First-principles data

Task: estimate the HSE06 on r²SCAN geometries result for an O atom (bonded to 1 In, 1 Ga and 1 Zn; 3.48 Å from the defect) at interstitial H (charge -1; as H on metal; nearest metals Zn at 1.6 Å, Ga at 1.8 Å, In at 3.0 Å, Zn at 3.5 Å and In at 3.5 Å) in amorphous In-Ga-Zn oxide (In:Ga:Zn = 2:1:2) (remark: such values missed their lab check; a learned potential made the glass; usually not the lowest form at this charge; includes a lasting rearrangement of the glass).
Answer: ¹⁷O quadrupolar coupling constant C_Q 2.89 MHz

Task: estimate the B2GP-PLYP-D3(BJ)//ωB97X-D3(BJ) result for the gas-phase dissociative ionization e⁻ + SnMe(NMe2) → SnMe + NMe2⁺ + 2 e⁻ (remark: not checked against measurements; a ground state's spin is unsure; the ion is taken intact, though it has a lower isomer).
Answer: thermochemical onset at 0 K 11.60 eV

Task: estimate the transition-state theory on r²SCAN+rVV10 result for MoCl5 adsorbed on OH-terminated a-WO3 (4.1 OH/nm²) as a model for tungsten native oxide (1.46 nm² of surface per supercell) (remark: not checked against measurements; one patch of a glass that a learned potential made).
Answer: Arrhenius Ea for molecular desorption at 250 °C 1.33 eV, base-10 logarithm of the Arrhenius A factor for non-dissociative desorption in s⁻¹ at 250 °C 18.2, log10 of the molecular desorption rate constant in s⁻¹ at 150 °C 2.3, log10 of the molecular desorption rate constant in s⁻¹ at 250 °C 5.4, log10 of the molecular desorption rate constant in s⁻¹ at 350 °C 7.4 and log10 of the molecular desorption rate constant in s⁻¹ at 450 °C 8.9

Task: estimate the r²SCAN + Landauer transport result for C at the asymmetric 52.2° grain boundary (3 -4 0)/(2 -11 10) (Σ75) in fcc Ir (most stable arrangement found, 3.61 solute atoms per nm²) (remark: this method missed its lab check on pure metals' clean boundaries).
Answer: ΔRA relative to the clean boundary 0.080 fΩ m², specific resistance 0.667 fΩ m², mean electron reflectance with the (3 -4 0) grain as the incident side 57.8 %, mean electron reflectance with the (2 -11 10) grain as the incident side 57.1 % and Landauer conductance per unit cross-sectional area 0.8614 ×10¹⁵ S/m²

Task: estimate the DD-PBE0 on HSE06 geometries result for a vacancy on the Si sublattice (V_Si) in 4H-CSi (4H polytype, charge -1, spin 3/2, on the hexagonal site of Si, about C3v symmetry, nucleus: Si with 4 C at 1.84 to 1.90 Å, 1.84 Å from the atom with the most spin, mean of 3 alike) (remark: the isotropic part lacks core polarization).
Answer: ²⁹Si isotropic hf coupling (Axx + Ayy + Azz)/3 7.33 MHz and ²⁹Si anisotropic hyperfine parameter b (with A∥ = a + 2b) -0.15 MHz

Task: estimate the r²SCAN+rVV10 result for a free-standing (100) slab of polar orthorhombic (Pca21) Hf0.5Zr0.5O2 with 6 cation layers (polar axis c, Hf and Zr in alternate planes, 1×2 cell, bare, doped with 2 La for Hf and 1 O vacancy per 51 Å² cell, dopants in the second cation layer at the face with the lower vacuum level before doping) (remark: this method missed its lab check; the doped film is only metastable with the dopants in the middle).
Answer: relative energy of La at this site vs. the film center (negative if more stable here) -0.152 eV per La

Q: What does HSE06 on r²SCAN geometries give for an O atom (bonded to 1 In and 3 Zn; 3.63 Å from the defect) at an O vacancy holding one H (charge +1; as H on metal; the missing O was bonded to 1 Ga and 3 Zn; nearest metals Ga at 1.7 Å, Zn at 1.9 Å, Zn at 2.5 Å, Zn at 2.6 Å and Zn at 3.2 Å) in non-crystalline In–Ga–Zn oxide with [In]:[Ga]:[Zn] = 1:1:4 (remark: such values missed their lab check; a learned potential made the glass; includes a lasting rearrangement of the glass)?
A: The ¹⁷O quadrupolar coupling constant C_Q is -2.49 MHz.

Task: estimate the optB88-vdW//rev-vdW-DF2 result for the reaction PFO* → PF* + O* on Mo(110) (remark: not checked against measurements).
Answer: ΔrE for separately adsorbed species -1.46 eV